Calculated properties

Compound  Space group  Theory  Isotropic shear modulus μ (Hill approximation) [GPa]  E_VRH [GPa]  Polycrystalline Poisson's ratio ν (Hill average)  Polycrystalline longitudinal sound velocity [km/s]  Transverse acoustic velocity vT in polycrystalline form [km/s]  Debye temperature from elastic constants [K]
Ag2Pb2S3  C2/m  PET-OMAD-S (machine-learned potential)  15.47  40.50  0.309  2.780  1.460  169.1